With PBEsol (partly with r²SCAN force constants) + T-matrix and Boltzmann transport, we obtain for boron-site molybdenum (MoB) in zinc-blende boron arsenide (charge state +1, 2 unpaired electrons, free-carrier scattering neglected, defect concentration 1 × 10²⁰ cm⁻³) (remark: the same calculation in r2SCAN missed its lab check on dopants that give free carriers; leaves out scattering by the defect's spin or reorientation; from a small supercell, whose images affect the defect strongly) a defect contribution to the mean phonon scattering rate at 1.5 THz of 2.7 ns⁻¹, a defect contribution to the mean phonon scattering rate at 2 THz of 66 ns⁻¹, a defect contribution to the mean phonon scattering rate at 3 THz of 49 ns⁻¹, a defect contribution to the mean phonon scattering rate at 4 THz of 130 ns⁻¹, a defect contribution to the mean phonon scattering rate at 6 THz of 74 ns⁻¹ and a defect contribution to the mean phonon scattering rate at 8 THz of 45 ns⁻¹. Calculations on an interstitial oxygen atom (O_i) in AlAs (aluminum arsenide) (q = -2, n_def = 1 × 10²⁰ cm⁻³, no scattering by free carriers) with PBEsol (partly with r²SCAN force constants) + T-matrix and Boltzmann transport (remark: the same calculation in r2SCAN missed its lab check on dopants that give free carriers; the defect's scattering is probably a little low) yield a defect contribution to the mean phonon scattering rate at 0.5 THz of 0.052 ns⁻¹, a defect contribution to the mean phonon scattering rate at 1 THz of 0.96 ns⁻¹, a defect contribution to the mean phonon scattering rate at 1.5 THz of 5.7 ns⁻¹, a defect contribution to the mean phonon scattering rate at 2 THz of 37 ns⁻¹, a defect contribution to the mean phonon scattering rate at 3 THz of 120 ns⁻¹ and a defect contribution to the mean phonon scattering rate at 4 THz of 150 ns⁻¹. With r²SCAN + T-matrix and Boltzmann transport, we obtain for interstitial C in zinc-blende BP (F-43m) (charge +1, 1 unpaired electron, no free-carrier scattering, 1e20 defects/cm³) (remark: this method missed its lab check on dopants that give free carriers; leaves out scattering by the defect's spin or reorientation) a defect contribution to the mean phonon scattering rate at 1.5 THz of 0.13 ns⁻¹, a defect contribution to the mean phonon scattering rate at 2 THz of 0.46 ns⁻¹, a defect contribution to the mean phonon scattering rate at 3 THz of 3.1 ns⁻¹, a defect contribution to the mean phonon scattering rate at 4 THz of 16 ns⁻¹, a defect contribution to the mean phonon scattering rate at 6 THz of 130 ns⁻¹ and a defect contribution to the mean phonon scattering rate at 8 THz of 110 ns⁻¹. With HSE06 (partly with r²SCAN force constants) + T-matrix and Boltzmann transport, we obtain for zinc-site beryllium (BeZn) in ZnInGaO4 (indium gallium zinc oxide) (R3m, #160) (ordered cell, neutral defect density 1e20 cm⁻³) (remark: the same calculation in r2SCAN missed its lab check; the real, disordered material conducts heat much less well) a defect contribution to the mean phonon scattering rate at 0.5 THz of 0.015 ns⁻¹, a defect contribution to the mean phonon scattering rate at 1 THz of 0.19 ns⁻¹, a defect contribution to the mean phonon scattering rate at 1.5 THz of 0.85 ns⁻¹, a defect contribution to the mean phonon scattering rate at 2 THz of 2.1 ns⁻¹, a defect contribution to the mean phonon scattering rate at 3 THz of 36 ns⁻¹ and a defect contribution to the mean phonon scattering rate at 4 THz of 48 ns⁻¹. Calculations on substitutional gold (AuGe) in Ge (germanium) (q = -1, n_def = 1 × 10²⁰ cm⁻³, no scattering by free carriers) with r²SCAN + T-matrix and Boltzmann transport (remark: this method missed its lab check on dopants that give free carriers; rough, as its electronic state depends on the k-points; sensitive to a small gap between the defect's levels) yield a defect contribution to the mean phonon scattering rate at 0.5 THz of 0.64 ns⁻¹, a defect contribution to the mean phonon scattering rate at 1 THz of 33 ns⁻¹, a defect contribution to the mean phonon scattering rate at 1.5 THz of 290 ns⁻¹, a defect contribution to the mean phonon scattering rate at 2 THz of 130 ns⁻¹, a defect contribution to the mean phonon scattering rate at 3 THz of 81 ns⁻¹ and a defect contribution to the mean phonon scattering rate at 4 THz of 30 ns⁻¹. Calculations on interstitial B in wurtzite AlN (P63mc) (charge +1, no free-carrier scattering, 1e20 defects/cm³) with r²SCAN + T-matrix and Boltzmann transport (remark: this method missed its lab check on dopants that give free carriers; the defect's scattering is probably a little low) yield a defect contribution to the mean phonon scattering rate at 2 THz of 0.58 ns⁻¹, a defect contribution to the mean phonon scattering rate at 3 THz of 3.9 ns⁻¹, a defect contribution to the mean phonon scattering rate at 4 THz of 22 ns⁻¹, a defect contribution to the mean phonon scattering rate at 6 THz of 240 ns⁻¹, a defect contribution to the mean phonon scattering rate at 8 THz of 130 ns⁻¹ and a defect contribution to the mean phonon scattering rate at 12 THz of 130 ns⁻¹. With HSE06 (partly with r²SCAN force constants) + T-matrix and Boltzmann transport, we obtain for phosphorus-site hydrogen (HP) in GaP (gallium phosphide) (1E20 defects/cm3 of charge +2, H relaxes away from the ideal site, phonon scattering by carriers not included) (remark: the same calculation in r2SCAN missed its lab check on dopants that give free carriers; the defect's scattering is probably a little low; rough, as an atom is too loosely held to be harmonic) a defect contribution to the mean phonon scattering rate at 0.5 THz of 0.17 ns⁻¹, a defect contribution to the mean phonon scattering rate at 1 THz of 3.6 ns⁻¹, a defect contribution to the mean phonon scattering rate at 1.5 THz of 34 ns⁻¹, a defect contribution to the mean phonon scattering rate at 2 THz of 170 ns⁻¹ and a defect contribution to the mean phonon scattering rate at 3 THz of 96 ns⁻¹. With HSE06 (partly with r²SCAN force constants) + T-matrix and Boltzmann transport, we obtain for an interstitial boron atom (B_i) in cubic diamond (carbon) (q = +1, n_def = 1 × 10²⁰ cm⁻³, no scattering by free carriers) (remark: the same calculation in r2SCAN missed its lab check on dopants that give free carriers; from a small supercell, whose images affect the defect strongly) a defect contribution to the mean phonon scattering rate at 4 THz of 5.8 ns⁻¹, a defect contribution to the mean phonon scattering rate at 6 THz of 79 ns⁻¹, a defect contribution to the mean phonon scattering rate at 8 THz of 370 ns⁻¹, a defect contribution to the mean phonon scattering rate at 12 THz of 230 ns⁻¹, a defect contribution to the mean phonon scattering rate at 16 THz of 170 ns⁻¹ and a defect contribution to the mean phonon scattering rate at 24 THz of 110 ns⁻¹. With r²SCAN + T-matrix and Boltzmann transport, we obtain for C on Sb's site in zinc-blende GaSb (F-43m) (charge -1, no free-carrier scattering, 1e20 defects/cm³) (remark: this method missed its lab check on dopants that give free carriers; the defect's scattering is probably a little low) a defect contribution to the mean phonon scattering rate at 0.5 THz of 0.062 ns⁻¹, a defect contribution to the mean phonon scattering rate at 1 THz of 1.4 ns⁻¹, a defect contribution to the mean phonon scattering rate at 1.5 THz of 21 ns⁻¹, a defect contribution to the mean phonon scattering rate at 2 THz of 99 ns⁻¹ and a defect contribution to the mean phonon scattering rate at 3 THz of 150 ns⁻¹. Calculations on Ru on Si's site in 4H-SiC (P63mc) (4H polytype, hexagonal (h) Si site, neutral, 1e20 defects/cm³) with HSE06 (partly with r²SCAN force constants) + T-matrix and Boltzmann transport (remark: the same calculation in r2SCAN missed its lab check; from a small supercell, whose images affect the defect strongly) yield a defect contribution to the mean phonon scattering rate at 2 THz of 0.83 ns⁻¹, a defect contribution to the mean phonon scattering rate at 3 THz of 9.2 ns⁻¹, a defect contribution to the mean phonon scattering rate at 4 THz of 200 ns⁻¹, a defect contribution to the mean phonon scattering rate at 6 THz of 110 ns⁻¹, a defect contribution to the mean phonon scattering rate at 8 THz of 65 ns⁻¹ and a defect contribution to the mean phonon scattering rate at 12 THz of 76 ns⁻¹. Calculations on a vacancy on O's site in monoclinic ZrO2 (P21/c) (fourfold O site, charge +2, no free-carrier scattering, 1e20 defects/cm³) with PBEsol (partly with r²SCAN force constants) + T-matrix and Boltzmann transport (remark: the same calculation in r2SCAN missed its lab check on dopants that give free carriers; the defect's scattering is probably a little low; the host's anharmonic force constants fit less well than usual; a lower structure may have been missed; this charge state may not be the stable one) yield a defect contribution to the mean phonon scattering rate at 1.5 THz of 2.7 ns⁻¹, a defect contribution to the mean phonon scattering rate at 2 THz of 9.0 ns⁻¹, a defect contribution to the mean phonon scattering rate at 3 THz of 99 ns⁻¹, a defect contribution to the mean phonon scattering rate at 4 THz of 120 ns⁻¹, a defect contribution to the mean phonon scattering rate at 6 THz of 140 ns⁻¹ and a defect contribution to the mean phonon scattering rate at 8 THz of 130 ns⁻¹. Calculations on indium-site beryllium (BeIn) in bixbyite indium oxide (In site with C2 symmetry, -1 charge state, Be off-center, free-carrier scattering neglected, defect concentration 1×10²⁰ cm⁻³) with r²SCAN + T-matrix and Boltzmann transport (remark: this method missed its lab check on dopants that give free carriers; the defect's scattering is probably a little low) yield a defect contribution to the mean phonon scattering rate at 0.5 THz of 0.053 ns⁻¹, a defect contribution to the mean phonon scattering rate at 1 THz of 0.80 ns⁻¹, a defect contribution to the mean phonon scattering rate at 1.5 THz of 4.1 ns⁻¹, a defect contribution to the mean phonon scattering rate at 2 THz of 14 ns⁻¹, a defect contribution to the mean phonon scattering rate at 3 THz of 64 ns⁻¹ and a defect contribution to the mean phonon scattering rate at 4 THz of 96 ns⁻¹. Calculations on interstitial P in BN (F-43m) (charge +1, no free-carrier scattering, 1e20 defects/cm³) with PBEsol (partly with r²SCAN force constants) + T-matrix and Boltzmann transport (remark: the same calculation in r2SCAN missed its lab check on dopants that give free carriers; the defect's scattering is probably a little low) yield a defect contribution to the mean phonon scattering rate at 3 THz of 6.7 ns⁻¹, a defect contribution to the mean phonon scattering rate at 4 THz of 40 ns⁻¹, a defect contribution to the mean phonon scattering rate at 6 THz of 390 ns⁻¹, a defect contribution to the mean phonon scattering rate at 8 THz of 140 ns⁻¹, a defect contribution to the mean phonon scattering rate at 12 THz of 230 ns⁻¹ and a defect contribution to the mean phonon scattering rate at 16 THz of 210 ns⁻¹. Calculations on an interstitial fluorine atom (F_i) in ZnO (zinc oxide) (q = -1, n_def = 1 × 10²⁰ cm⁻³, no scattering by free carriers) with r²SCAN + T-matrix and Boltzmann transport (remark: this method missed its lab check on dopants that give free carriers; the defect's scattering is probably a little low; the longest shear waves are probably too slow) yield a defect contribution to the mean phonon scattering rate at 0.5 THz of 0.038 ns⁻¹ and a defect contribution to the mean phonon scattering rate at 1 THz of 0.54 ns⁻¹. Calculations on substitutional rhenium (ReSi) in Si (silicon) (q = -1, n_def = 1 × 10²⁰ cm⁻³, no scattering by free carriers) with r²SCAN + T-matrix and Boltzmann transport (remark: this method missed its lab check on dopants that give free carriers) yield a defect contribution to the mean phonon scattering rate at 1 THz of 1.2 ns⁻¹, a defect contribution to the mean phonon scattering rate at 1.5 THz of 10 ns⁻¹, a defect contribution to the mean phonon scattering rate at 2 THz of 110 ns⁻¹, a defect contribution to the mean phonon scattering rate at 3 THz of 150 ns⁻¹, a defect contribution to the mean phonon scattering rate at 4 THz of 110 ns⁻¹ and a defect contribution to the mean phonon scattering rate at 6 THz of 91 ns⁻¹. With PBEsol (partly with r²SCAN force constants) + T-matrix and Boltzmann transport, we obtain for Ni on Ga's site in wurtzite GaN (P63mc) (neutral, 3 unpaired electrons, 1e20 defects/cm³) (remark: the same calculation in r2SCAN missed its lab check; leaves out scattering by the defect's spin or reorientation) a defect contribution to the mean phonon scattering rate at 1 THz of 0.0080 ns⁻¹, a defect contribution to the mean phonon scattering rate at 1.5 THz of 0.044 ns⁻¹, a defect contribution to the mean phonon scattering rate at 2 THz of 0.15 ns⁻¹, a defect contribution to the mean phonon scattering rate at 3 THz of 0.94 ns⁻¹, a defect contribution to the mean phonon scattering rate at 4 THz of 4.9 ns⁻¹ and a defect contribution to the mean phonon scattering rate at 6 THz of 14 ns⁻¹.